{"formula": "orthorhombic RhGaS", "sg": "Pmn21, no. 31", "case": "+2% [010] uniaxial strain", "xc": "PBEsol+DMFT", "largest persistent d-electron local moment in the paramagnet [μB]": 0.020, "max. d-shell μ_inst [μB]": 1.217}
{"formula": "monoclinic ordered Zr0.5Ti0.5Zn5", "sg": "C2/m, no. 12", "xc": "DFT-LDA", "remark": "doubtful: it includes the strain energy of another functional's geometry", "ΔHf [eV/atom]": -0.1}
{"formula": "monoclinic Cs2WO2F4", "sg": "C2/m, no. 12", "xc": "DFT-LDA", "remark": "doubtful: it includes the strain energy of another functional's geometry", "ΔHf [eV/atom]": -2.8}
{"formula": "HfMo2Si2C5", "sg": "R3m", "xc": "PET-OMat-S (machine-learned potential)", "Hill shear modulus [GPa]": 50.82, "VRH Young's modulus [GPa]": 139.8, "second-order elastic constant C11 [GPa]": 294.0, "second-order elastic constant C12 [GPa]": 124.6, "second-order elastic constant C13 [GPa]": 121.2, "second-order elastic constant C33 [GPa]": 364.8}
{"formula": "cubic MgSrRh4", "sg": "F-43m, no. 216", "xc": "PET-OMAD-S (machine-learned potential)", "ΔHf [eV/atom]": -0.2}
{"formula": "InGaBi2", "sg": "I-42d", "xc": "DFT-LDA", "density of electronic states g(E) within roughly 0.2 eV on either side of the Fermi level [states/eV per atom]": 0.063}
{"formula": "tetragonal Pd2Ni", "sg": "I4/mmm, no. 139", "case": "+3% [001] uniaxial strain", "xc": "BLYP", "total magnetic moment per atom [μB/atom]": 0.4}
{"formula": "cubic ordered RbMg0.5Zn0.5F3", "sg": "Fm-3m, no. 225", "xc": "PET-MAD-S 1.6 (machine-learned potential)", "Hill shear modulus [GPa]": 44.60, "VRH Young's modulus [GPa]": 112.0, "second-order elastic constant C11 [GPa]": 128.9, "second-order elastic constant C12 [GPa]": 49.94, "second-order elastic constant C44 [GPa]": 48.39, "Hill-averaged Poisson ratio": 0.255}